First-principles data

SmAg2In in I4/mmm / DFT-r2SCAN / magnetic moment 0.00 μB per atom
Mo2Si in I4/mcm / HSE03 / lowest optical phonon at the zone centre (negative if imaginary) 136.6 cm⁻¹
Rb2K2OBr2 in I4/mmm / WC / calculated band gap 1.06 eV
CdZn3S3Se in R3m / DFT-PBEsol / elastic constant C13 44.14 GPa / elastic constant C33 120.6 GPa / elastic constant C44 23.74 GPa / Poisson's ratio (Hill average) 0.328 / longitudinal speed of sound in a polycrystal 4.756 km/s / transverse speed of sound in a polycrystal 2.407 km/s
Cs2RbGaF6 in Fm-3m / GW (G0W0@r2SCAN) / calculated smallest direct gap 10.10 eV
Ti4GeC2Sb in P-6m2 / PET-OMAD-S (machine-learned potential) / bulk modulus 148 GPa
Sr2Zn4AlInSi2 in C2 / MACE-MPA-0 (machine-learned potential) / volume 20.9 Å³ per atom
SnSeTe in P6_3mc / r2SCAN+rVV10 / formation energy -0.26 eV per atom